Simulation summary

Within r2SCAN+rVV10, a perovskite (SrZrO3)_8 cell with 1 O missing and Ca occupying 1 of the Zr positions (lowest arrangement found, stress-free, space group P1) (remark: not checked against measurements) is found to have an average Sr–ligand bond length of 2.653 Å, a shortest Sr–X bond (X = any bonded atom) of 2.428 Å, an ECoN(Sr) of 7.2, a maximum deviation of strontium from its ideal crystallographic position of 0.33 Å, an average Zr–ligand bond length of 2.090 Å and a shortest Zr–X bond (X = any bonded atom) of 1.891 Å.